the aqueous oxidation of the Si-Si bond of Si(OH)2-Si on an edge of a ten-atom cage cut from silicon and capped with H, as on a (100) face (a cluster model of silicon) by H2O2 with NH3 (3 further explicit waters, etchant at 1 mol/L, its parts already together, multistep oxidation) was studied in LC-ωPBE-D3(BJ)/SMD//B3LYP-D4 (remark: this method missed its lab check), where its Gibbs energy barrier at 25 °C (largest rise from the reactants or any minimum reached first) equals 65.8 kJ/mol and its log10 of the Eyring rate per bond in s⁻¹ (25 °C, 1 mol/L of preassociated etchant) equals 1.3.
the aqueous reaction HfF<sub>3</sub>-NHHf(OH)<sub>3</sub> + F⁻ (Hf–N cleavage, cluster model of an oxidized Hf nitride surface) (3 additional explicit water molecules, 1 M etchant, pathway in which the metal first binds the incoming group) was studied in LC-ωPBE-D3(BJ)/SMD//B3LYP-D4 (remark: this method missed its lab check; the metal has fewer neighbors than in many solids, so may react far more easily than its film; the metal may hold too few waters; ωB97M-V's barriers on metals are below measured ones; forms with a further bridge, which can be much lower, were left out), where its Gibbs energy barrier at 25 °C (largest rise from the reactants or any minimum reached first) equals 102.2 kJ/mol and its log10 of the Eyring rate per bond in s⁻¹ (25 °C, 1 mol/L of etchant) equals -5.1.
the aqueous cleavage of the Si-O bond of Si(OH)2-O in the ring Si(OH)2O(SiH2O)3 (a cluster model of SiO2) by HO2⁻ (keeping its O-O bond) (explicit solvation by 3 further H2O, 1 mol dm⁻³ etchant, by an associative mechanism) was studied in ωB97M-V/SMD//B3LYP-D4 (remark: this method missed its lab check), where its Gibbs energy barrier at 25 °C (largest rise from the reactants or any minimum reached first) equals 57.7 kJ/mol, its log10 of the Eyring rate per bond in s⁻¹ (25 °C, 1 mol/L of etchant) equals 2.7 and its log10 of the second-order Eyring rate constant per bond in L mol⁻¹ s⁻¹ (25 °C, dilute limit) equals 6.1.
Within LC-ωPBE-D3(BJ)/SMD//B3LYP-D4, Zr–O bond cleavage in Zr(OH)<sub>3</sub>-OZr(OH)<sub>3</sub> (ZrO<sub>2</sub> cluster model) by acetic acid in aqueous solution (3 additional explicit water molecules, 1 M etchant, pathway in which the metal first binds the incoming group) (remark: this method missed its lab check; the metal has fewer neighbors than in many solids, so may react far more easily than its film; the metal may hold too few waters; ωB97M-V's barriers on metals are below measured ones; forms with a further bridge, which can be much lower, were left out) is found to have a Gibbs energy barrier at 25 °C (largest rise from the reactants or any minimum reached first) of 48.4 kJ/mol and a log10 of the Eyring rate per bond in s⁻¹ (25 °C, 1 mol/L of etchant) of 4.3.
Within DLPNO-CCSD(T)/CBS//B3LYP-D4 plus ωB97M-V/SMD solvation, Si–N bond cleavage by aqueous HF<sub>2</sub>⁻ in the silicon nitride cluster model Si(OH)<sub>3</sub>-NHSiH<sub>3</sub> (etchant at 1 mol/L, no additional explicit waters, associative path) (remark: this method missed its lab check; with so few waters the barrier may be far off; ωB97M-V's Si-N barriers are far below those from measured etch rates) is found to have a Gibbs energy barrier at 25 °C (largest rise from the reactants or any minimum reached first) of 42.2 kJ/mol and a log10 of the Eyring rate per bond in s⁻¹ (25 °C, 1 mol/L of etchant) of 5.4.
Si-F hydrolysis of Si(SiH<sub>3</sub>)<sub>3</sub>-F by H2O (halogen-etched Si cluster model, aqueous) (1 extra explicit H2O, pure water with no added etchant, direct, adduct-free) was studied in LC-ωPBE-D3(BJ)/SMD//B3LYP-D4 (remark: this method missed its lab check), where its Gibbs energy barrier at 25 °C (largest rise from the reactants or any minimum reached first) equals 101.9 kJ/mol and its log10 of the Eyring rate per bond in s⁻¹ (25 °C, in pure water) equals -5.1.
Within DLPNO-CCSD(T)/CBS//B3LYP-D4 plus ωB97M-V/SMD solvation, Si-Si scission by OH⁻(aq) (Si model cluster: Si(SiH<sub>3</sub>)F<sub>2</sub>-SiH<sub>3</sub>) (with 4 extra explicit water molecules and 1 M etchant, via an associative route other than the lowest route identified) (remark: this method missed its lab check) is found to have a Gibbs energy barrier at 25 °C (largest rise from the reactants or any minimum reached first) of 42.8 kJ/mol.
Within PBE0-D3(BJ)/SMD//B3LYP-D4, the reaction of the HF<sub>2</sub>⁻ anion with GaF<sub>2</sub>(H<sub>2</sub>O)–NHGa(OH)<sub>2</sub>(H<sub>2</sub>O) (model compound for GaN) that cleaves the Ga–N linkage in water (3 additional explicit water molecules, 1 M etchant, pathway in which the metal first binds the incoming group) (remark: this method missed its lab check; rough, as its top isn't a saddle; the metal has fewer neighbors than in many solids, so may react far more easily than its film; the metal may hold too few waters; ωB97M-V's barriers on metals are below measured ones; forms with a further bridge, which can be much lower, were left out) is found to have a Gibbs energy barrier at 25 °C (largest rise from the reactants or any minimum reached first) of 64.4 kJ/mol and a log10 of the Eyring rate per bond in s⁻¹ (25 °C, 1 mol/L of etchant) of 1.5.
Within ωB97M-V/C-PCM//B3LYP-D4, Si–O bond cleavage in SiF<sub>3</sub>-OSn(OH)<sub>3</sub> (tin silicate cluster model) by H<sub>3</sub>PO<sub>4</sub> in aqueous solution (explicit solvation by 3 further H2O, 1 mol dm⁻³ etchant, by an associative mechanism) (remark: this method missed its lab check; the metal has fewer neighbors than in many solids, so may react far more easily than its film; the metal may hold too few waters; forms with a further bridge, which can be much lower, were left out) is found to have a Gibbs energy barrier at 25 °C (largest rise from the reactants or any minimum reached first) of 51.0 kJ/mol and a log10 of the Eyring rate per bond in s⁻¹ (25 °C, 1 mol/L of etchant) of 3.9.
the aqueous cleavage of the Zn-O bond of Zn(OH)(H2O)2-OZn(OH)(H2O)2 (a cluster model of an oxide of In, Ga, Zn or Sn, such as IGZO or ITO) by HCl (3 further explicit waters, etchant at 1 mol/L, its parts already together, a path on which the metal first binds the new group) was studied in PBE0-D3(BJ)/SMD//B3LYP-D4 (remark: this method missed its lab check; the metal has fewer neighbors than in many solids, so may react far more easily than its film; the metal may hold too few waters; ωB97M-V's barriers on metals are below measured ones; forms with a further bridge, which can be much lower, were left out), where its Gibbs energy barrier at 25 °C (largest rise from the reactants or any minimum reached first) equals 40.3 kJ/mol and its log10 of the Eyring rate per bond in s⁻¹ (25 °C, 1 mol/L of preassociated etchant) equals 5.7.
Within LC-ωPBE-D3(BJ)/SMD//B3LYP-D4, Si–N bond cleavage by aqueous HF<sub>2</sub>⁻ in the silicon nitride cluster model SiF<sub>3</sub>-N(SiH<sub>3</sub>)<sub>2</sub> (with 2 extra explicit water molecules and 1 M etchant, via an associative route other than the lowest route identified) (remark: this method missed its lab check; ωB97M-V's Si-N barriers are far below those from measured etch rates) is found to have a Gibbs energy barrier at 25 °C (largest rise from the reactants or any minimum reached first) of 32.9 kJ/mol.
Within LC-ωPBE-D3(BJ)/SMD//B3LYP-D4, aqueous-phase Sn–O bond breaking by the OH⁻ anion in tin silicate modeled by the SnF<sub>3</sub>-OSi(OH)<sub>3</sub> cluster (hydrolysis in 1 M etchant with 3 extra explicit solvent waters) (remark: this method missed its lab check; the metal has fewer neighbors than in many solids, so may react far more easily than its film; the metal may hold too few waters; ωB97M-V's barriers on metals are below measured ones; forms with a further bridge, which can be much lower, were left out) is found to have a Gibbs energy barrier at 25 °C (largest rise from the reactants or any minimum reached first) of 53.5 kJ/mol and a log10 of the Eyring rate per bond in s⁻¹ (25 °C, 1 mol/L of etchant) of 3.4.
Within PBE0-D3(BJ)/SMD//B3LYP-D4, the aqueous cleavage of the Si-Si bond of Si(SiH3)F2-SiH3 (a cluster model of silicon) by water (6 further explicit waters, in pure water, an alternative to the lowest path found, associative path) (remark: this method missed its lab check) is found to have a Gibbs energy barrier at 25 °C (largest rise from the reactants or any minimum reached first) of 69.2 kJ/mol.
the aqueous oxidation of the Si-Si bond of SiH2-SiH2 in the ring SiH2(SiH2)5 (a cluster model of amorphous silicon) by peracetic acid (3 further explicit waters, etchant at 1 mol/L, one-step oxidation) was studied in r2SCAN-D4/SMD//B3LYP-D4 (remark: this method missed its lab check), where its Gibbs energy barrier at 25 °C (largest rise from the reactants or any minimum reached first) equals 75.2 kJ/mol and its log10 of the Eyring rate per bond in s⁻¹ (25 °C, 1 mol/L of etchant) equals -0.4.
the reaction of the OH⁻ anion with Ge(OH)<sub>3</sub>–OGe(OH)<sub>3</sub> (model compound for GeO<sub>2</sub>) that cleaves the Ge–O linkage in water (explicit solvation by 4 further H2O, 1 mol dm⁻³ etchant, by an associative mechanism) was studied in ωB97M-V/C-PCM//B3LYP-D4 (remark: this method missed its lab check), where its Gibbs energy barrier at 25 °C (largest rise from the reactants or any minimum reached first) equals 33.6 kJ/mol and its log10 of the Eyring rate per bond in s⁻¹ (25 °C, 1 mol/L of etchant) equals 6.9.
Within r2SCAN-D4/SMD//B3LYP-D4, the aqueous cleavage of the Si-O bond of SiF3-OSi(OH)3 (a cluster model of SiO2) by HO2⁻ (keeping its O-O bond) (3 further explicit waters, etchant at 1 mol/L, associative path) (remark: this method missed its lab check) is found to have a Gibbs energy barrier at 25 °C (largest rise from the reactants or any minimum reached first) of 41.6 kJ/mol and a log10 of the Eyring rate per bond in s⁻¹ (25 °C, 1 mol/L of etchant) of 5.5.
Within ωB97M-V/SMD//B3LYP-D4, the aqueous cleavage of the Si-C bond of Si(OH)3-CH3 (a cluster model of a low-k organosilicate) by HF (6 further explicit waters, etchant at 1 mol/L, a second alternative to the lowest path found, dissociative path) (remark: this method missed its lab check; rough, as a constrained structure stands in for a saddle) is found to have a Gibbs energy barrier at 25 °C (largest rise from the reactants or any minimum reached first) of 178.7 kJ/mol.
the aqueous cleavage of the Ge-Si bond of Ge(SiH3)(OH)2-SiH3 (a cluster model of SiGe) by water (6 further explicit waters, in pure water, an alternative to the lowest path found, associative path) was studied in LC-ωPBE-D3(BJ)/SMD//B3LYP-D4 (remark: this method missed its lab check; the vibrations don't confirm a saddle; ωB97M-V's barriers for Ge and SiGe are far above those from measured etch rates), where its Gibbs energy barrier at 25 °C (largest rise from the reactants or any minimum reached first) equals 160.7 kJ/mol.
HCl-induced splitting of AlF<sub>2</sub>(H<sub>2</sub>O)-NHAl(OH)<sub>2</sub>(H<sub>2</sub>O) (AlN model cluster) at its Al–N bond under aqueous conditions (pathway with the new ligand coordinating to the metal first, 3 additional explicit waters, preformed etchant complex at 1 mol/L) was studied in LC-ωPBE-D3(BJ)/SMD//B3LYP-D4 (remark: this method missed its lab check; the metal has fewer neighbors than in many solids, so may react far more easily than its film; the metal may hold too few waters; ωB97M-V's barriers on metals are below measured ones; forms with a further bridge, which can be much lower, were left out), where its Gibbs energy barrier at 25 °C (largest rise from the reactants or any minimum reached first) equals 72.7 kJ/mol and its log10 of the Eyring rate per bond in s⁻¹ (25 °C, 1 mol/L of preassociated etchant) equals 0.1.
the aqueous cleavage of the Sc-N bond of Sc(OH)F(H2O)-NHSc(OH)2(H2O) (a cluster model of ScN) by HCl (3 further explicit waters, etchant at 1 mol/L, its parts already together, a path on which the metal first binds the new group) was studied in ωB97M-V/C-PCM//B3LYP-D4 (remark: this method missed its lab check; the metal has fewer neighbors than in many solids, so may react far more easily than its film; the metal may hold too few waters; ωB97M-V's barriers on metals are below measured ones; forms with a further bridge, which can be much lower, were left out), where its Gibbs energy barrier at 25 °C (largest rise from the reactants or any minimum reached first) equals 54.6 kJ/mol and its log10 of the Eyring rate per bond in s⁻¹ (25 °C, 1 mol/L of preassociated etchant) equals 3.2.
Within ωB97M-V/SMD//B3LYP-D4, the scission by HF(aq) with HCl(aq) of the Si–N bond in the Si(NH<sub>2</sub>)(OH)<sub>2</sub>-NH<sub>2</sub> cluster model of SiN_x (microsolvated by 3 additional H2O, c(preassociated etchant) = 1 mol/L, competing associative path, not the lowest path found) (remark: this method missed its lab check; ωB97M-V's Si-N barriers are far below those from measured etch rates) is found to have a Gibbs energy barrier at 25 °C (largest rise from the reactants or any minimum reached first) of 46.6 kJ/mol.
Ga–Sb oxidation by H<sub>2</sub>O<sub>2</sub>(aq) in GaSb modeled as the GaCl<sub>2</sub>(H<sub>2</sub>O)-SbH<sub>2</sub> cluster (3 further explicit waters, etchant at 1 mol/L, a second alternative to the lowest path found, multistep oxidation) was studied in PBE0-D3(BJ)/SMD//B3LYP-D4 (remark: this method missed its lab check; the vibrations don't confirm a saddle; the metal has fewer neighbors than in many solids, so may react far more easily than its film; the metal may hold too few waters; ωB97M-V's barriers on metals are below measured ones), where its Gibbs energy barrier at 25 °C (largest rise from the reactants or any minimum reached first) equals 88.1 kJ/mol.
Within LC-ωPBE-D3(BJ)/SMD//B3LYP-D4, the reaction in water in which HF, acting with H<sub>3</sub>PO<sub>4</sub>, cleaves the Si–O bond of a Si(OSiH<sub>3</sub>)(OH)<sub>2</sub>-OH cluster used to model SiO<sub>2</sub> (3 additional explicit water molecules, 1 M preassociated etchant, associative pathway) (remark: this method missed its lab check) is found to have a Gibbs energy barrier at 25 °C (largest rise from the reactants or any minimum reached first) of 58.2 kJ/mol and a log10 of the Eyring rate per bond in s⁻¹ (25 °C, 1 mol/L of preassociated etchant) of 2.6.
the aqueous oxidation of the Si-Ge bond of SiH(OH)2-GeH3 (a cluster model of SiGe) by H2O2 with HF (3 further explicit waters, etchant at 1 mol/L, its parts already together, multistep oxidation) was studied in r2SCAN-D4/SMD//B3LYP-D4 (remark: this method missed its lab check; ωB97M-V's barriers for Ge and SiGe are far above those from measured etch rates), where its Gibbs energy barrier at 25 °C (largest rise from the reactants or any minimum reached first) equals 53.5 kJ/mol and its log10 of the Eyring rate per bond in s⁻¹ (25 °C, 1 mol/L of preassociated etchant) equals 3.4.
HF-induced splitting of SiH<sub>2</sub>(GeH<sub>3</sub>)-GeH<sub>3</sub> (SiGe model cluster) at its Si–Ge bond under aqueous conditions (with 1 more explicit water and 1 M etchant, adduct-forming associative path) was studied in PBE0-D3(BJ)/SMD//B3LYP-D4 (remark: this method missed its lab check; ωB97M-V's barriers for Ge and SiGe are far above those from measured etch rates), where its Gibbs energy barrier at 25 °C (largest rise from the reactants or any minimum reached first) equals 139.1 kJ/mol and its log10 of the Eyring rate per bond in s⁻¹ (25 °C, 1 mol/L of etchant) equals -11.6.
Within DLPNO-CCSD(T)/CBS//B3LYP-D4 plus ωB97M-V/SMD solvation, the aqueous SiH<sub>2</sub>F-SiH<sub>3</sub> + H2O reaction assisted by NH<sub>3</sub> (Si–Si cleavage in a cluster model of silicon) (with 3 extra explicit water molecules and 1 M etchant, via an associative route other than the lowest route identified) (remark: this method missed its lab check) is found to have a Gibbs energy barrier at 25 °C (largest rise from the reactants or any minimum reached first) of 54.7 kJ/mol.
Within DLPNO-CCSD(T)/CBS//B3LYP-D4 plus ωB97M-V/SMD solvation, the aqueous oxidation of the Si-Si bond of SiH(SiH3)(OH)-SiH3 (a cluster model of silicon) by ClO⁻ (3 further explicit waters, etchant at 1 mol/L, a second alternative to the lowest path found, multistep oxidation) (remark: this method missed its lab check; only the oxidant's O transfer was searched, and its Cl transfer may be much faster) is found to have a Gibbs energy barrier at 25 °C (largest rise from the reactants or any minimum reached first) of 49.7 kJ/mol.
Within ωB97M-V/SMD//B3LYP-D4, the aqueous cleavage of the Si-C bond of SiH-CH2 at a corner of the cage Si4(CH2)6, whose other corners bear H (a cluster model of SiC) by water (alternative direct route with no adduct rather than the lowest route found, in neat water with 3 additional explicit waters) (remark: this method missed its lab check) is found to have a Gibbs energy barrier at 25 °C (largest rise from the reactants or any minimum reached first) of 229.0 kJ/mol.
Within ωB97M-V/SMD//B3LYP-D4, Si–N bond cleavage by aqueous H<sub>2</sub>PO<sub>4</sub>⁻ in the silicon nitride cluster model Si(NHSiH<sub>3</sub>)<sub>2</sub>(NH<sub>2</sub>)-NH<sub>2</sub> (explicit solvation by 3 further H2O, 1 mol dm⁻³ etchant, by an associative mechanism) (remark: this method missed its lab check; ωB97M-V's Si-N barriers are far below those from measured etch rates) is found to have a Gibbs energy barrier at 25 °C (largest rise from the reactants or any minimum reached first) of 33.3 kJ/mol, a log10 of the Eyring rate per bond in s⁻¹ (25 °C, 1 mol/L of etchant) of 7.0 and a log10 of the second-order Eyring rate constant per bond in L mol⁻¹ s⁻¹ (25 °C, dilute limit) of 7.0.
Within r2SCAN-D4/SMD//B3LYP-D4, the aqueous cleavage of the Si-O bond of Si(CH3)2-O in the ring Si(CH3)2O(SiH2O) (a cluster model of a low-k organosilicate) by H3PO4 (3 further explicit waters, etchant at 1 mol/L, an alternative to the lowest path found, associative path) (remark: this method missed its lab check) is found to have a Gibbs energy barrier at 25 °C (largest rise from the reactants or any minimum reached first) of 49.4 kJ/mol.
Within PBE0-D3(BJ)/SMD//B3LYP-D4, the aqueous cleavage of the Si-N bond of SiCl(OH)2-NHSiH3 (a cluster model of nitride with leftover Cl) by F⁻ (explicit solvation by 3 further H2O, 1 mol dm⁻³ etchant, by an associative mechanism) (remark: this method missed its lab check; ωB97M-V's Si-N barriers are far below those from measured etch rates) is found to have a Gibbs energy barrier at 25 °C (largest rise from the reactants or any minimum reached first) of 70.1 kJ/mol and a log10 of the Eyring rate per bond in s⁻¹ (25 °C, 1 mol/L of etchant) of 0.5.
the aqueous cleavage of the Si-O bond of Si(OH)2-O in the ring Si(OH)2O(SiH2O)4 (a cluster model of SiO2) by HF with HCl (3 further explicit waters, etchant at 1 mol/L, its parts already together, an alternative to the lowest path found, associative path) was studied in ωB97M-V/C-PCM//B3LYP-D4 (remark: this method missed its lab check), where its Gibbs energy barrier at 25 °C (largest rise from the reactants or any minimum reached first) equals 64.8 kJ/mol.